Computed values

According to HSE06, as a correction to r²SCAN+rVV10, the Bi₃SbO₇(110) surface (P1̄) has a HSE06 depth of the valence band maximum below the vacuum level of 5.13 eV and an E_vac − E_C (HSE06) of 1.55 eV. According to HSE06, as a correction to r²SCAN+rVV10, the ZnIn₂SnP₄(102) surface (I4̄) has a HSE06 depth of the valence band maximum below the vacuum level of 5.57 eV and an E_vac − E_CBM (HSE06, most stable face) of 4.05 eV.